Simulation summary

Q: What does DFT-HSE06 give for monoclinic thallium tin magnesium telluride Tl2SnMg2Te4 in C2/m, #12?
A: The theoretical band gap is 1.1 eV.

Task: estimate the MACE-MPA-0 (machine-learned potential) result for scheelite-type CaMoO4 (+1% strain applied along the [001] axis).
Answer: E_strained − E_unstrained 0.375 meV/atom and uniaxial stress (+ tensile, − compressive) 0.866 GPa

Task: estimate the PET-MAD-S 1.6 (machine-learned potential) result for Rb2Cs2Zn4AsP3 in Cm.
Answer: bulk modulus K 37 GPa

Task: estimate the DFT-PBEsol result for tetragonal intermetallic CaRhSn5 in P4/mmm, #123.
Answer: calculated density 7.380 g/cm³, mean nearest-neighbor separation 2.916 Å, a-axis length 4.643 Å, c lattice constant 7.687 Å and first-shell ⟨d⟩ at the Sn site 3.195 Å

Task: estimate the DFT-r2SCAN result for C15 LaIr2 (remark: without LO-TO splitting).
Answer: highest optical phonon frequency at Γ 192 cm-1

Task: estimate the DFT-PBEsol result for tetragonal silver bismuth gallium selenide Ag2BiGaSe4 in I-4, #82 (lattice fixed to that of Ag2InGaSe4) (remark: without LO-TO splitting).
Answer: highest optical phonon frequency at Γ 250 cm-1

Q: What does r²SCAN+D3(BJ) give for rhombohedral Mo2SSe2Te in R3m, #160 (ε_biax = +2.4% in the (0001) plane, all other strains zero)?
A: The lowest optical-branch frequency at the BZ center (negative for an imaginary mode) is 25.01 cm-1.

Q: What does DFT-r2SCAN give for trigonal InAl3SbAs3 in P3m1, #156?
A: The theoretical band gap is 0.9 eV.

Q: What does DFT-PBEsol give for tetragonal molybdenum tungsten oxide MoWO5 in I4mm, #107?
A: The bulk modulus K is 155 GPa.

Task: estimate the DFT-HSE06 result for cubic lutetium gallium nitride Lu3GaN in Pm-3m, #221 (remark: doubtful: it includes the strain energy of another functional's geometry).
Answer: ΔEf -1.0 eV per atom

Q: What does BEEF-vdW give for monoclinic K2CoF2Br2 in C2/m, #12?
A: The theoretical band gap is 0.8 eV.

Q: What does WC give for trigonal W3VSi2C6 in P3m1, #156 (10 GPa)?
A: The electronic density of states near the Fermi level (within about 0.4 eV) is 0.479 states/eV per atom.

Task: estimate the N12 result for monoclinic intermetallic Sc3Hf2ZrIr6 in C2/m, #12.
Answer: electronic density of states near the Fermi level (within about 0.4 eV) 0.581 states/eV per atom

Q: What does DFT-r2SCAN give for trigonal intermetallic Nb3Co2Cu in P-3m1, #164 (+2% strain along [11-20], no Poisson relaxation)?
A: The mean nearest-neighbor separation is 2.553 Å, the shortest Cu–neighbor distance in the first coordination shell is 2.671 Å and the longest Cu bond length in the first coordination shell is 2.907 Å.

Q: What does SOGGA give for In4N3As in P3m1 (-1.2% uniaxial strain along [0001])?
A: The volume per atom is 18 Å3/atom.

Q: What does DFT-HSE06 give for orthorhombic cesium silver titanium sulfide Cs2Ag2TiS4 in C222, #21?
A: The transverse acoustic velocity vT in polycrystalline form is 1.648 km/s and the elastic Debye temperature θD is 178.2 K.